DFT results

We ran HSE on a W-on-Hf substitution (WHf) in full-Heusler HfNi₂Sn (1 in 8) (remark: doubtful: it includes the strain energy of another functional's geometry) and found that its substitutional energy is 2.86 eV.

We ran GGA-PBEsol on face-centered cubic Ru and found that its density of states within about 0.2 eV of the Fermi energy is 1.048 states/eV per atom and its average Fermi velocity is 6.946 10⁵ m/s.